Calculated properties

A neutral Pd-on-Ga antisite in Ga1 Mg1 Pd2 (#194) (calculated in a cell of 32 atoms) was studied in r²SCAN, where its electronic DOS in a window of about ±0.4 eV centered on the Fermi energy equals 0.373 states/eV per atom.
Al on the In site in In3 Pd4 (#148) (substituted fraction x = 1/12) was studied in BEEF-vdW, where its electronic DOS in a window of about ±0.4 eV centered on the Fermi energy equals 0.368 states/eV per atom.
Within GGA-PBEsol, B on the C site in C1 Se1 Ti1 Zr1 (#186) (substituted fraction x = 1/8) is found to have an electronic DOS in a window of about ±0.4 eV centered on the Fermi energy of 0.269 states/eV per atom.
Cd substituting for Mg in Mg2Rh (I4/mcm) (1 in 16) was studied in r²SCAN, where its electronic DOS in a window of about ±0.4 eV centered on the Fermi energy equals 0.384 states/eV per atom.
Within HSE12s, tungsten monohydride (WH) (#164) is found to have an electronic DOS in a window of about ±0.4 eV centered on the Fermi energy of 0.299 states/eV per atom.
Zn on the Sn site in Cu5 Sn1 (#216) (substituted fraction x = 1/4) was studied in HSE, where its electronic DOS in a window of about ±0.4 eV centered on the Fermi energy equals 0.304 states/eV per atom.
A neutral Si-on-Mg antisite in BaMg2AgSi (I4mm) (25-atom cell) was studied in r²SCAN, where its electronic DOS in a window of about ±0.4 eV centered on the Fermi energy equals 0.394 states/eV per atom.
Cd substituting for Mg (site 2 of 6) in Mg4YCu (Cmmm) (1 in 32) was studied in GGA-PBEsol, where its electronic DOS in a window of about ±0.4 eV centered on the Fermi energy equals 0.532 states/eV per atom.
Ca substituting for Y (next to 2 Al and 6 Zn) in Y4Zn3Al (Pmmm) (1 in 16) was studied in optB88-vdW, where its electronic DOS in a window of about ±0.4 eV centered on the Fermi energy equals 0.799 states/eV per atom.
IrGaAl4 (I41/amd) was studied in r²SCAN, where its electronic DOS in a window of about ±0.4 eV centered on the Fermi energy equals 0.315 states/eV per atom.
Within rVV10, a neutral vacancy on the Se sublattice (site 2 of 4) in Nb2 Se8 Ta1 W1 (#44) (calculated in a cell of 24 atoms) (remark: doubtful: the cell's symmetry or starting geometry may have kept it from a lower structure) is found to have an electronic DOS in a window of about ±0.4 eV centered on the Fermi energy of 0.474 states/eV per atom.
Within HSE, keithconnite (Pd20Te7) is found to have an electronic DOS in a window of about ±0.4 eV centered on the Fermi energy of 0.324 states/eV per atom.
Within LDA, Bi1 La4 Mg4 O2 Sb3 (#38) is found to have an electronic DOS in a window of about ±0.4 eV centered on the Fermi energy of 0.480 states/eV per atom.
Within LDA, neutral interstitial N in Ca1 Cu4 In1 (#216) (calculated in a cell of 24 atoms) is found to have an electronic DOS in a window of about ±0.4 eV centered on the Fermi energy of 0.389 states/eV per atom.
Within HSE, a neutral vacancy on the Se sublattice (site 1 of 2) in As2 Sc6 Se3 Si1 (#12) (calculated in a cell of 36 atoms) is found to have an electronic DOS in a window of about ±0.4 eV centered on the Fermi energy of 0.284 states/eV per atom.
Si substituting for Al in NbPd2Al (P4/mmm) (1 in 8) was studied in MS-B86bl (remark: doubtful: the average over energy may be far from the value at the Fermi level itself, and can even change the other way), where its electronic DOS in a window of about ±0.4 eV centered on the Fermi energy equals 0.605 states/eV per atom.
Within HSE06+D3(BJ), Cl on the Te site (site 4 of 4) in As1 Sb4 Te7 (#164) (3.57% Cl substitution) is found to have an electronic DOS in a window of about ±0.4 eV centered on the Fermi energy of 0.324 states/eV per atom.
Within HISS, a neutral La vacancy in antiperovskite La3InO (Pm-3m) (40-atom cell) is found to have an electronic DOS in a window of about ±0.4 eV centered on the Fermi energy of 0.450 states/eV per atom.
Within r²SCAN, Al on the Si site in Co2 Hf1 Si2 (#139) (substituted fraction x = 1/10) is found to have an electronic DOS in a window of about ±0.4 eV centered on the Fermi energy of 0.471 states/eV per atom.
Au substituting for Rh (site 4 of 4) in RuRh7Pt4 (P-3m1) (3.57% Au) was studied in GGA-PBEsol, where its electronic DOS in a window of about ±0.4 eV centered on the Fermi energy equals 1.429 states/eV per atom.
Within r²SCAN, Y on the Ba site in Ba1 Ge2 Mn2 (#139) (substituted fraction x = 1/5) (remark: doubtful: it relaxed to a cell whose proportions differ from the given one's by over 8%) is found to have an electronic DOS in a window of about ±0.4 eV centered on the Fermi energy of 0.354 states/eV per atom, a spin polarisation in the vicinity of the Fermi level of 6.01 %, a total spin moment ms of the cell of 40.63 μ_B and a largest atomic spin magnetic moment of 4.165 μ_B.
A neutral S interstitial in Y8GeSe3S3 (R-3m) (30-atom cell) was studied in GGA-PBEsol, where its electronic DOS in a window of about ±0.4 eV centered on the Fermi energy equals 0.390 states/eV per atom.
A neutral vacancy on the Si sublattice in Ge1 Rh2 Si1 Sr1 (#107) (calculated in a cell of 25 atoms) was studied in r²SCAN, where its electronic DOS in a window of about ±0.4 eV centered on the Fermi energy equals 0.377 states/eV per atom.
Bi1 Rh4 Sb3 Sr2 (#21) was studied in SG4, where its electronic DOS in a window of about ±0.4 eV centered on the Fermi energy equals 0.668 states/eV per atom.